DFT results

[r2SCAN+rVV10] BiNd (Fm-3m): mean energy of a set of vacancies = 2.93 eV